Formula, Space group, Theory, Remark, Result
manganese orthotellurate (Mn3TeO6), R-3, r²SCAN+U, without LO-TO splitting, top optical phonon 708 cm⁻¹
Mg2Sn2AsP3, C2, r²SCAN+rVV10, -, percent change of axes for 1 percent of volume (a) 0.34; percent change of axes for 1 percent of volume (b) 0.34; percent change of axes for 1 percent of volume (c) 0.32
CaNb3O6, Immm, DFT-r2SCAN, -, "rms displacement at 298 K (Ca, a) 0.067 Å; rms displacement at 298 K (Ca, b) 0.099 Å; rms displacement at 298 K (Ca, c) 0.073 Å; rms displacement at 298 K (Nb, a) 0.059 Å; rms displacement at 298 K (Nb, b) 0.053 Å; rms displacement at 298 K (Nb, c) 0.054 Å"
half-Heusler NbIrGe, -, DFT-r2SCAN, -, electron Frohlich coupling 0.180; electron polaron binding 5.9 meV; electron polaron mass 0.26 m_e; hole Frohlich coupling 0.291; hole polaron binding 9.6 meV; hole polaron mass 0.76 m_e